DFT results

[r²SCAN+rVV10] hydroxylated (101) face of α-cristobalite (SiO₂) bearing 4.9 Q³ silanols per nm², etch step (*O)3SiF + Cl2(g) → (*O)2SiClF + *OCl (Cl2 breaking the Si-O back bond), computational cell spanning 1.63 nm² in the surface plane (remark: not checked against measurements): initial-state adsorption energy E_ad (negative for binding) = -0.39 eV, energy change on forming the product from the separated reactants = 1.82 eV, product energy relative to the separated reactants at the best site found = 1.65 eV
[rev-vdW-DF2//r²SCAN+rVV10] bare Ge(100), with buckled dimers (p(2×2)), reaction NH3 → NH2* + H* (dissociative adsorption), 1.28 nm² cell (remark: not checked against measurements): pre-reaction adsorption energy, negative when bound = -1.00 eV, E(product) − E(separated reactants) = -0.49 eV, energy of the product at the best site found, relative to the separated reactants = -0.68 eV